Calculated properties

| compound | symmetry | system | theory | remark | result |
|---|---|---|---|---|---|
| TaSTe | No. 216 | - | r2SCAN | - | density 7.611 g/cm³; mean distance to the nearest neighbour 2.585 Å; lattice constant a 10.59 Å; mean distance from the Ta site to its 3 nearest neighbours 2.419 Å |
| Ir2AuCu21 | P2/m | - | r2SCAN | - | mean distance from the Au site to its 12 nearest neighbours 2.637 Å |
| CoCu | Pmma | at 20 GPa | LDA | - | density of states within about 0.2 eV of the Fermi level 0.989 states/eV per atom; mean Fermi velocity 2.555 10⁵ m/s; spin polarisation near the Fermi level -59.99 %; largest spin moment on one atom 1.410 μB |
| Hg2Zn3Se5 | No. 160 | - | HSE06 | - | theoretical band gap 0.70 eV |
| NaAc2FeO6 | No. 225 | - | r2SCAN | not the ground state | formation energy -2.67 eV per atom |
| La4SnPbO10 | No. 10 | +4.5% strain applied along the [010] axis | HSE06 | - | longest distance from Sn to its first shell of neighbours 2.212 Å; mean transverse strain -1.511 % |
| MnCr2TiSe6 | No. 146 | - | r2SCAN | - | volume 20.7 Å³ per atom |
| Ti3ZrBi2P2 | No. 187 | 5 GPa | HSE06 | - | theoretical band gap 0.00 eV |